Simulation summary

| Formula | Symmetry | System | Method | Remark | Result |
|---|---|---|---|---|---|
| reactant-side complex (gas-phase protolysis, HfI₄ + N₂H₄ → Hf(NH₂NH)I₃ + HI) | - | spin-zero state | ωB97X-D3(BJ) | - | r_H–I (bond formed during the reaction) 2.98 Å; Mayer bond order for the hydrogen–iodine bond established in the course of the reaction 0.00 |
| 4H-SiC (P63mc) with P on 2.08% of the Si sites (1.0×10²¹ cm⁻³) | - | periodic array of neutral dopants, site beside 4 C (quasi-cubic), at the undoped r2SCAN lattice, site symmetry 3m, no spin-orbit coupling | LAK on r2SCAN geometries | not checked against measurements; another form is close in energy, and other methods may prefer it | ratio of doped to pristine band group velocity at the Fermi level, with supercell folding corrected for 0.98; unfolded-band spectral weight at k_F 97 %; P contribution to the band at the Fermi level 4.3 %; band weight on replaced host atom (undoped, at FS) 1.3 % |
| supported Au_5 cluster on a graphene sheet | - | minimum-energy configuration found, non-reacted with the surface | DFT-PBEsol | the same calculation in r2SCAN+rVV10 missed its lab check; a larger cell may hold a lower, longer shape | average adatom–adatom binding energy per atom of the cluster, isolated-adatom reference (positive = attractive) 1.71 eV; detachment energy of one atom to an isolated adatom 2.11 eV; ΔE per atom relative to bulk metal 1.62 eV; per-atom atomisation energy of the adsorbed cluster into gas-phase atoms, leaving the clean slab 2.12 eV; dissociation energy into adsorbed 3-atom and 2-atom clusters 1.89 eV |
| amorphous InGaZnO4 of low density (5.24 g/cm³) | - | O atom (bonded to 2 In and 1 Ga; 3.03 Å from the defect) at interstitial H (charge -1; as a hydroxyl; nearest metals Zn at 2.4 Å, Ga at 2.6 Å, In at 2.6 Å, In at 2.7 Å and Ga at 2.9 Å) | DFT (r2SCAN) | not checked against measurements; a learned potential made the glass; metals trap two of the electrons, and in HSE06 such forms are almost never as stable as charge +1; without the cell's charged background, about 0.2 eV higher per unit of positive charge; with the core hole its sign may differ | initial-state O 1s core-level shift (CLS) from the mean O binding energy in the defect-free film -0.42 eV; O 1s binding energy shift in the initial-state approximation, relative to the same atom without the defect -0.06 eV |
| amorphous indium gallium zinc oxide with an atomic ratio of In:Ga:Zn = 4:2:3 | - | In atom (bonded to 5 O; 3.96 Å from the defect) at an O vacancy holding one H (charge -1; as H on metal; the missing O was bonded to 2 In and 1 Ga; nearest metals In at 1.9 Å, In at 2.1 Å, Ga at 2.9 Å, In at 3.1 Å and Ga at 3.2 Å) | LAK on r2SCAN geometries | such values missed their lab check, which had only other elements; a learned potential made the glass; it may ionize in a larger cell; metals trap two of the electrons, and in HSE06 such forms are almost never as stable as charge +1; includes a lasting rearrangement of the glass; the sign means little, as η is near 1 | quadrupole coupling constant C_Q of ¹¹⁵In 151 MHz |
| amorphous Ga-Zn-O with Ga:Zn = 1:1 | - | Zn atom (with a share of the trapped electrons; neighbours O at 1.92 and 1.93 Å; nearest metal Zn at 2.44 Å; 4.16 Å from the defect) at interstitial H (charge -1; as a hydroxyl; nearest metals Ga at 2.4 Å, Zn at 2.4 Å, Zn at 2.7 Å, Zn at 3.1 Å and Zn at 3.2 Å) | DFT (r2SCAN) | such values missed their lab check; a learned potential made the glass; metals trap two of the electrons, and in HSE06 such forms are almost never as stable as charge +1; includes a lasting rearrangement of the glass | QCC C_Q for Zn-67 40.0 MHz; quadrupolar asymmetry 0.08 |
| Si–H bond-breaking reaction of SiH(SiH₃)₂–H, a cluster model for Si, with F⁻(aq) | - | 1 further explicit water, etchant at 1 mol/L, associative path | ωB97M-V/SMD//B3LYP-D4 | this method missed its lab check; with so few waters the separated reactants lie too high, so the etchant seems too reactive | complexation free energy at 25 °C (reactant complex minus separated reactants) 17.3 kJ mol⁻¹; Gibbs free energy of the first transition state (Si-F bond formation) relative to the separated reactants at 25 °C 24.8 kJ mol⁻¹; ΔG(INT) vs. separated reactants (adduct, 25 °C) 9.7 kJ mol⁻¹; ΔG(separated reactants → TS2) for Si–H bond cleavage with transfer of H at 25 °C 72.1 kJ mol⁻¹; Gibbs free energy of the product complex relative to the separated reactants at 25 °C -39.0 kJ mol⁻¹ |
| clean TiN(100) | - | methoxytrimethylsilane adsorbed, 10 Pa gas pressure, 1.16 nm² cell | transition-state theory on rev-vdW-DF2//r2SCAN+rVV10 | not checked against measurements | log10 of the equilibrium fractional coverage by the intact molecule at 250 °C, ignoring reactions -7.1 |
| the aqueous cleavage of the Si-N bond of SiH(NH2)2-NHSiH3 (a cluster model of hydrogen-rich nitride or polysilazane) by acid hydrolysis with H3O⁺ | - | 3 further explicit waters, etchant at 1 mol/L, associative path | ωB97M-V/SMD//B3LYP-D4 | this method missed its lab check; probably overstates the barrier, as another protonated group would leave first; another path, with a much lower barrier, may be taken instead; ωB97M-V's Si-N barriers are far below those from measured etch rates | largest free energy barrier at 25 °C measured from the reactants or any preceding minimum 59.0 kJ mol⁻¹; log10 of the per-bond transition state theory rate in s⁻¹ at 25 °C in 1 M etchant 2.5 |
| Sr-Ni-Al compound SrNi₂Al₉ | P6/mmm | r2SCAN-relaxed structure | DFT (r2SCAN) | - | Sharvin conductance per unit area through the (0001) plane 0.434 ×10¹⁵ S/m²; Sharvin conductance per unit area through the (101̄0) plane 0.363 ×10¹⁵ S/m²; Sharvin conductance per unit area through the (112̄0) plane 0.365 ×10¹⁵ S/m²; Sharvin conductance per unit area through the (101̄1) plane 0.426 ×10¹⁵ S/m² |
| Si(100)-(2×1), with one H on each dimer atom versus amorphous SiO2 with 4.1 OH per nm² | - | initial uptake of tetrakis(ethylmethylamido)hafnium with no inhibitor, precursor at 10 Pa | transition-state theory on rev-vdW-DF2//r2SCAN+rVV10 (no better than guessing on published processes) | this method missed its lab check on sticking probabilities; first steps on ideal surfaces, not a film's selectivity; one patch of a glass that a learned potential made; the slab has a lower form; this approach missed its lab check on selectivity; uptake on SiO2 may be too high | base-10 logarithm of the ratio of uptake rates on H-passivated Si versus SiO₂ at 150 °C -7.4; base-10 logarithm of the ratio of uptake rates on H-passivated Si versus SiO₂ at 250 °C -7.6; base-10 logarithm of the ratio of uptake rates on H-passivated Si versus SiO₂ at 350 °C -7.8 |
| gas-phase reaction NbCl₅ + N₂H₄ → Nb(NH₂NH)Cl₄ + HCl | - | - | transition-state theory with Eckart tunneling on PBE0-D3(BJ)//ωB97X-D3(BJ) | the same calculation in ωB97M-V missed its lab check on rates; overstated, as the saddle lies below the reactants | base-10 logarithm of the limiting high-pressure rate constant k_∞ in cm³ molecule⁻¹ s⁻¹ at 100 °C -12.4; base-10 logarithm of the limiting high-pressure rate constant k_∞ in cm³ molecule⁻¹ s⁻¹ at 200 °C -13.0; base-10 logarithm of the limiting high-pressure rate constant k_∞ in cm³ molecule⁻¹ s⁻¹ at 300 °C -13.4; base-10 logarithm of the limiting high-pressure rate constant k_∞ in cm³ molecule⁻¹ s⁻¹ at 400 °C -13.6 |
| polar o-HfO₂ co-doped on the cation sublattice with Lu (12.5%) and Ta (12.5%) | - | fully relaxed, single Hf₂₄Lu₄Ta₄O₆₄ SQS | DFT (r2SCAN) | - | tr(ε^S)/3 (static, relative) 22.7; κ along the long axis a (static, fixed strain) 20.1; strain-clamped static dielectric constant ε_bb 25.1; clamped static relative permittivity along the polar axis c 23.0 |
| Si (silicon) | - | (Ga_Si + As_Si) complex, charge 0, atom: Ga with 3 Si at 2.38 Å and 1 As at 2.49 Å, part of the defect | PBEsol ΔSCF on r2SCAN geometries | such values missed their lab check, which had only other elements; one k-point can split like atoms by about 0.3 eV | Ga 2p binding energy minus that of gallium substituting for silicon in charge state -1 0.65 eV |
| vapor-phase abstraction reaction of SiH₃N(CH₃)₂ with oxygen atoms producing SiH₂N(CH₃)₂ and OH | - | - | ωB97X-D3(BJ) | - | 298 K reaction entropy at 1 bar 22.9 J/(mol K); zero-point energy correction to the reaction enthalpy -2.9 kJ mol⁻¹ |
| Ru(0001) (clean) vs. a-HfO₂ (6.7 OH nm⁻²) | - | initial uptake of HfCl4 after the inhibitor bis(dimethylamino)dimethylsilane (100 Pa; a layer with a one-molecule gap in each cell wherever it stays), p_precursor = 10 Pa | transition-state theory on optB88-vdW//r2SCAN+rVV10 (no better than guessing on published processes) | r2SCAN+rVV10 missed its lab check on sticking probabilities; first steps on ideal surfaces, not a film's selectivity; one patch of a glass that a learned potential made; this approach missed its lab check on selectivity; uptake on HfO2 may be too high; uptake on Ru(0001) may be too high | log10 of the relative uptake rate on Ru(0001) versus HfO₂ at 150 °C 0.0; log10 of the relative uptake rate on Ru(0001) versus HfO₂ at 250 °C 0.0; log10 of the relative uptake rate on Ru(0001) versus HfO₂ at 350 °C 0.0 |
| second transition state in the aqueous cleavage of the Si-H bond of SiH(SiH3)2-H (a cluster model of silicon) by F⁻ | - | 3 further explicit waters, etchant at 1 mol/L, associative path; at this point: Si-H breaks and H transfer | ωB97M-V/SMD//B3LYP-D4 | - | Wiberg bond index of the Si–H bond to the leaving group 0.15; IAO atomic charge at the Si centre 0.67 e; IAO charge on the leaving H -0.22 e |
| hydrolytic Si–N scission by the acid H₃O⁺(aq) in a Si(OH)₃-NH₂ cluster representing silicon nitride | - | 2 added explicit waters, c(etchant) = 1 mol/L, along the associative path | r2SCAN-D4/SMD//B3LYP-D4 | this method missed its lab check | complexation free energy at 25 °C (reactant complex minus separated reactants) -23.8 kJ mol⁻¹; Gibbs free energy of the first transition state (Si-O bond formation) relative to the separated reactants at 25 °C -14.8 kJ mol⁻¹; ΔG(INT) vs. separated reactants (adduct, 25 °C) -27.4 kJ mol⁻¹; Gibbs energy change from the separated reactants to transition state 2 (Si–N bond scission accompanied by 4 hydrogen transfers) at 25 °C -0.7 kJ mol⁻¹; Gibbs free energy of the product complex relative to the separated reactants at 25 °C -86.5 kJ mol⁻¹ |
| clean cobalt (0001) surface | - | reaction MoO2Br2 → MoOBr2* + O*, 10 Pa gas pressure, 0.84 nm² cell | transition-state theory on r2SCAN+rVV10 | this method missed its lab check on sticking probabilities; from a constrained structure, not a true saddle; the adsorbed molecule has a nearly broken bond; with estimated vibrations | log10 of the forward prefactor in s⁻¹ at 250 °C, with the adsorbed state as the initial state 11.9; log10 of the rate constant from the adsorbed state in s⁻¹ at 250 °C 4.9 |
| hexagonal lanthanum oxide | - | Zr_La, total magnetic moment 1 μB for q = 0 and 0 μB for q = -1 | DD-r2SCAN + one-dimensional multiphonon theory with HSE06 coupling | such values missed their lab check badly, and real capture can be far faster | direct NMP electron capture cross section, 300 K, charge state 0 3.8e-14 cm² |
| capacitor stack at 0 V (film: wurtzite Al₀.₇₅Sc₀.₂₅N (0001), both electrodes: Hf (0001)) | - | 8 cation planes thick, ordered alloy with zigzag chains of the rarer cation, hcp Hf strained to fit the film, single domain, at the interface that the polarization points toward | r2SCAN+rVV10 | not checked against measurements; an interface reacted | vertical distance between the outermost film cations and the electrode's surface plane 2.43 Å; corrugation of the electrode plane nearest the film 0.18 Å; Bader charge per unit area of the electrode half nearer the interface 2.06 e/nm²; average Bader charge of the film's outermost N atoms -2.28 e; maximum protrusion of film nitrogen beyond the film's outermost cations -0.37 Å |
| interstitial C near the interface of SiO2 on 4H-SiC(1-100) | - | 3.9 Å into the 4H-SiC from interface 1, bonded to 1 C + 2 Si at charge +2, bonded to 1 C + 3 Si at charge -2 | hybrid DFT (HSE06) | one site in one model; this method missed its lab check; includes rebonding | E_opt(0 → -1) above E_V of 4H-SiC 3.58 eV; Franck-Condon relaxation energy in charge state -1 after the vertical transition from 0 1.08 eV; E_opt(-1 → 0) above E_V of 4H-SiC 1.91 eV; Franck-Condon relaxation energy in charge state 0 after the vertical transition from -1 0.59 eV; ΔQ between the relaxed geometries of charge states 0 and -1 4.4 amu^½ Å |
| reaction 3 AlH3(N(CH3)3)(g) + Ni(CH2CHCH2)2(g) → NiAl3(s) + 3 N(CH3)3(g) + 2 CH3CHCH2(g) + 7/2 H2(g) | - | - | ωB97M(2) with measured sublimation enthalpies and rev-vdW-DF2's formation energy of the solid | the same calculation in ωB97M-V missed its lab check | ΔH_r at 298 K -1.64 eV |
| clean RuAl(110) | - | C atom (bonded to 2 F, and to 2 Ru of the surface) of intact adsorbed CF2, surface coverage 1.00 nm⁻² | r2SCAN+rVV10 | at best metastable, as a reacted form is lower | r(C-F) 1.39 Å; interatomic distance of the C-Ru bond (adsorbate to substrate) 2.03 Å; perpendicular height above the outermost heavy atom of the adsorbate-free substrate 1.5 Å |